Simulation summary

Compound & Space group & Theory & Remark & Mixing energy relative to Co$_2$Ag$_3$Cu$_3$ and Ru$_2$Ag$_3$Cu$_3$ in the R-3m structure [meV per atom] \\
\hline
Cu$_6$Ag$_6$Ru$_3$Co & Pm & DFT-HSE06 & doubtful: it includes the strain energy of another functional's geometry & -42.34 \\